According to r2SCAN+U, AgMn3(BO3)4 [R32] has a main component Vzz of the EFG tensor at Ag of -2.36 ×10²¹ V/m², a silver electric field gradient (EFG) asymmetry parameter of 0.00, a main component Vzz of the EFG tensor at Mn of -1.31 ×10²¹ V/m², a manganese electric field gradient (EFG) asymmetry parameter of 0.87, a Mn NQCC (absolute value) of 10.4 MHz and a highest nuclear quadrupole resonance frequency of manganese of 2.81 MHz. According to r2SCAN meta-GGA, Y2PdSi [Amm2] has a main component Vzz of the EFG tensor at Pd of 14.4 ×10²¹ V/m², a palladium electric field gradient (EFG) asymmetry parameter of 0.01, a Pd NQCC (absolute value) of 230 MHz, a highest nuclear quadrupole resonance frequency of palladium of 69.0 MHz, a main component Vzz of the EFG tensor at Si of 0.79 ×10²¹ V/m² and a silicon electric field gradient (EFG) asymmetry parameter of 0.58. According to r2SCAN meta-GGA, Eu2YTaO6 [P2_1/c] has a main component Vzz of the EFG tensor at Eu of -10.8 ×10²¹ V/m², a europium electric field gradient (EFG) asymmetry parameter of 0.19, a Eu NQCC (absolute value) of 235 MHz, a highest nuclear quadrupole resonance frequency of europium of 70.0 MHz, a main component Vzz of the EFG tensor at Y of 1.78 ×10²¹ V/m² and an yttrium electric field gradient (EFG) asymmetry parameter of 0.31. According to r2SCAN+rVV10, Sr2MgAs2 [Cmc21] has a main component Vzz of the EFG tensor at Mg of -0.86 ×10²¹ V/m², a magnesium electric field gradient (EFG) asymmetry parameter of 0.86, a Mg NQCC (absolute value) of 4.15 MHz and a highest nuclear quadrupole resonance frequency of magnesium of 1.12 MHz. At the r2SCAN meta-GGA level, CaRh6As4 [P-6m2] shows a main component Vzz of the EFG tensor at Ca of -0.78 ×10²¹ V/m², a calcium electric field gradient (EFG) asymmetry parameter of 0.00, a Ca NQCC (absolute value) of 0.771 MHz and a highest nuclear quadrupole resonance frequency of calcium of 0.165 MHz. At the r2SCAN+U+rVV10 level, Rb2NaMnBr6 [Fm-3m] shows a main component Vzz of the EFG tensor at Rb of 0.00 ×10²¹ V/m², a main component Vzz of the EFG tensor at Na of 0.00 ×10²¹ V/m², a main component Vzz of the EFG tensor at Mn of 0.00 ×10²¹ V/m², a main component Vzz of the EFG tensor at Br of 27.1 ×10²¹ V/m², a bromine electric field gradient (EFG) asymmetry parameter of 0.00 and a Br NQCC (absolute value) of 202 MHz. At the r2SCAN meta-GGA level, ScNbZn4 [F-43m] shows a main component Vzz of the EFG tensor at Sc of 0.00 ×10²¹ V/m², a main component Vzz of the EFG tensor at Nb of 0.00 ×10²¹ V/m², a main component Vzz of the EFG tensor at Zn of 3.18 ×10²¹ V/m², a zinc electric field gradient (EFG) asymmetry parameter of 0.00, a Zn NQCC (absolute value) of 9.39 MHz and a highest nuclear quadrupole resonance frequency of zinc of 2.82 MHz. At the r2SCAN+U level, CaLaCrTiO6 [Pc] shows a main component Vzz of the EFG tensor at Ca of -2.01 ×10²¹ V/m², a calcium electric field gradient (EFG) asymmetry parameter of 0.38, a Ca NQCC (absolute value) of 1.98 MHz, a highest nuclear quadrupole resonance frequency of calcium of 0.418 MHz, a main component Vzz of the EFG tensor at La of -10.1 ×10²¹ V/m² and a lanthanum electric field gradient (EFG) asymmetry parameter of 0.59. At the r2SCAN meta-GGA level, AgBiMoO5 [C2/c] shows a main component Vzz of the EFG tensor at Ag of -14.7 ×10²¹ V/m², a silver electric field gradient (EFG) asymmetry parameter of 0.34, a main component Vzz of the EFG tensor at Bi of -70.0 ×10²¹ V/m², a bismuth electric field gradient (EFG) asymmetry parameter of 0.12, a Bi NQCC (absolute value) of 714 MHz and a highest nuclear quadrupole resonance frequency of bismuth of 119 MHz. At the r2SCAN meta-GGA level, TaCoB2 [Pnma] shows a main component Vzz of the EFG tensor at Ta of 7.09 ×10²¹ V/m², a tantalum electric field gradient (EFG) asymmetry parameter of 0.43, a Ta NQCC (absolute value) of 544 MHz, a highest nuclear quadrupole resonance frequency of tantalum of 114 MHz, a main component Vzz of the EFG tensor at Co of -2.28 ×10²¹ V/m² and a cobalt electric field gradient (EFG) asymmetry parameter of 0.46. At the r2SCAN meta-GGA level, α-lithium nitridovanadate shows a main component Vzz of the EFG tensor at V of 1.60 ×10²¹ V/m², a vanadium electric field gradient (EFG) asymmetry parameter of 0.00, a V NQCC (absolute value) of 2.02 MHz, a highest nuclear quadrupole resonance frequency of vanadium of 0.432 MHz, a main component Vzz of the EFG tensor at N of 1.08 ×10²¹ V/m² and a nitrogen electric field gradient (EFG) asymmetry parameter of 0.57. According to r2SCAN meta-GGA, MgAu3Zn [P2_1/m] has a main component Vzz of the EFG tensor at Mg of 0.31 ×10²¹ V/m², a magnesium electric field gradient (EFG) asymmetry parameter of 0.16, a Mg NQCC (absolute value) of 1.47 MHz, a highest nuclear quadrupole resonance frequency of magnesium of 0.439 MHz, a main component Vzz of the EFG tensor at Zn of 1.11 ×10²¹ V/m² and a zinc electric field gradient (EFG) asymmetry parameter of 0.30. At the r2SCAN meta-GGA level, Zn12Sn [I4/mmm] shows a main component Vzz of the EFG tensor at Sn of -1.52 ×10²¹ V/m² and a tin electric field gradient (EFG) asymmetry parameter of 0.00. At the r2SCAN meta-GGA level, Ca2ZrF8 [I-42m] shows a main component Vzz of the EFG tensor at Ca of 2.24 ×10²¹ V/m², a calcium electric field gradient (EFG) asymmetry parameter of 0.29, a Ca NQCC (absolute value) of 2.21 MHz, a highest nuclear quadrupole resonance frequency of calcium of 0.469 MHz, a main component Vzz of the EFG tensor at Zr of 8.88 ×10²¹ V/m² and a zirconium electric field gradient (EFG) asymmetry parameter of 0.00. At the r2SCAN meta-GGA level, MgMo2O7 [P21] shows a main component Vzz of the EFG tensor at Mg of 3.08 ×10²¹ V/m², a magnesium electric field gradient (EFG) asymmetry parameter of 0.58, a Mg NQCC (absolute value) of 14.8 MHz and a highest nuclear quadrupole resonance frequency of magnesium of 4.21 MHz. At the r2SCAN+rVV10 level, Tl2HfI4Cl2 [C2/m] shows a main component Vzz of the EFG tensor at I of 14.8 ×10²¹ V/m², an iodine electric field gradient (EFG) asymmetry parameter of 0.77, an I NQCC (absolute value) of 246 MHz, a highest nuclear quadrupole resonance frequency of iodine of 67.4 MHz, a main component Vzz of the EFG tensor at Cl of 3.77 ×10²¹ V/m² and a chlorine electric field gradient (EFG) asymmetry parameter of 0.29. At the r2SCAN meta-GGA level, Ti4Ni2Zn5 [P2/m] shows a main component Vzz of the EFG tensor at Ni of 3.13 ×10²¹ V/m², a nickel electric field gradient (EFG) asymmetry parameter of 0.77, a Ni NQCC (absolute value) of 12.3 MHz and a highest nuclear quadrupole resonance frequency of nickel of 6.72 MHz. At the r2SCAN+U level, NaLiUI6 [P-31c] shows a main component Vzz of the EFG tensor at Na of -0.061 ×10²¹ V/m², a sodium electric field gradient (EFG) asymmetry parameter of 0.00, a Na NQCC (absolute value) of 0.152 MHz, a highest nuclear quadrupole resonance frequency of sodium of 0.076 MHz, a main component Vzz of the EFG tensor at Li of -0.006 ×10²¹ V/m² and a lithium electric field gradient (EFG) asymmetry parameter of 0.00. At the r2SCAN+U level, TlMnCrO6 [C2] shows a main component Vzz of the EFG tensor at Tl of 6.62 ×10²¹ V/m², a thallium electric field gradient (EFG) asymmetry parameter of 0.85, a main component Vzz of the EFG tensor at Mn of -2.64 ×10²¹ V/m², a manganese electric field gradient (EFG) asymmetry parameter of 0.16, a Mn NQCC (absolute value) of 21.1 MHz and a highest nuclear quadrupole resonance frequency of manganese of 6.29 MHz. At the r2SCAN meta-GGA level, Y3Pd2CuAl3 [P-62m] shows a main component Vzz of the EFG tensor at Y of -2.60 ×10²¹ V/m², an yttrium electric field gradient (EFG) asymmetry parameter of 0.37, a main component Vzz of the EFG tensor at Pd of 12.5 ×10²¹ V/m², a palladium electric field gradient (EFG) asymmetry parameter of 0.00, a Pd NQCC (absolute value) of 199 MHz and a highest nuclear quadrupole resonance frequency of palladium of 59.7 MHz. At the r2SCAN meta-GGA level, YPtIn4 [Cmcm] shows a main component Vzz of the EFG tensor at Y of 7.64 ×10²¹ V/m² and an yttrium electric field gradient (EFG) asymmetry parameter of 0.44. According to r2SCAN meta-GGA, Y5Cu2Au [I4/mcm] has a main component Vzz of the EFG tensor at Cu of 5.50 ×10²¹ V/m², a copper electric field gradient (EFG) asymmetry parameter of 0.88, a Cu NQCC (absolute value) of 29.2 MHz and a highest nuclear quadrupole resonance frequency of copper of 16.4 MHz. According to r2SCAN meta-GGA, Ba2Ag8Se7 [Pmn2_1] has a main component Vzz of the EFG tensor at Ba of -2.40 ×10²¹ V/m², a barium electric field gradient (EFG) asymmetry parameter of 0.77, a Ba NQCC (absolute value) of 13.7 MHz and a highest nuclear quadrupole resonance frequency of barium of 7.50 MHz. According to r2SCAN meta-GGA, ordered Au3In0.5Al1.5 [P2_1/m] has a main component Vzz of the EFG tensor at In of 7.30 ×10²¹ V/m², an indium electric field gradient (EFG) asymmetry parameter of 0.80, an In NQCC (absolute value) of 136 MHz and a highest nuclear quadrupole resonance frequency of indium of 21.5 MHz.